CFCOH adsorbed on Cu(111) was studied in optB88-vdW//rev-vdW-DF2 (remark: the same calculation in rev-vdW-DF2 missed its lab check on binding energies), where its ΔG of adsorption at 200 °C and a pressure of 10 Pa, harmonic adsorbate model equals -1.24 eV, its ΔG of adsorption at 300 °C and a pressure of 10 Pa, harmonic adsorbate model equals -0.96 eV and its ΔG of adsorption at 400 °C and a pressure of 10 Pa, harmonic adsorbate model equals -0.68 eV.
aqueous-phase scission of the gallium–arsenic bond in GaCl₂(H₂O)-AsH₂ (a molecular model for GaAs) by the OH⁻ ion (3 additional explicit water molecules, 1 M etchant, hydrolysis) was studied in PBE0-D3(BJ)/SMD//B3LYP-D4 (remark: this method missed its lab check; the metal has fewer neighbors than in many solids, so may react far more easily than its film; the metal may hold too few waters; ωB97M-V's barriers on metals are below measured ones), where its activation free energy at 25 °C (largest rise from the reactants or any earlier minimum) equals 110.4 kJ/mol and its log10 of the pseudo-first-order Eyring rate constant per bond in s⁻¹ at 25 °C and 1 mol/L etchant equals -6.6.
the reaction CH3CH2CH2CH2* → CH3CH2CH2CH* + H* on Ir(111) was studied in harmonic transition-state theory on optB88-vdW//rev-vdW-DF2 (remark: the same calculation in rev-vdW-DF2 missed its lab check on barriers), where its log₁₀ of the forward rate constant k_f (s⁻¹) at 200 °C equals 9.1, its log₁₀ of the forward rate constant k_f (s⁻¹) at 300 °C equals 9.8, its log₁₀ of the forward rate constant k_f (s⁻¹) at 400 °C equals 10.3 and its base-10 logarithm of the per-site reverse rate constant in s⁻¹ at 300 °C and unit coverages equals 8.2.
Within transition-state theory on HSE06-D3(BJ)//r²SCAN+rVV10, HfCl4 adsorbed on a full inhibitor layer of (3-aminopropyl)triethoxysilane (bound by APTES + H* → SiC7H18NO2* + C2H6O; 1.4 per nm²) on amorphous SiO2 with 4.1 OH per nm² (1.45 nm² cell) (remark: not checked against measurements; one patch of a glass that a learned potential made; the slab has a lower form; with estimated vibrations) is found to have an Arrhenius parameter E_a of molecular desorption at 250 °C of 0.88 eV, a log10 of the rate constant for non-dissociative desorption in s⁻¹ at 150 °C of 7.5, a log10 of the rate constant for non-dissociative desorption in s⁻¹ at 250 °C of 9.5 and a log10 of the rate constant for non-dissociative desorption in s⁻¹ at 350 °C of 10.8.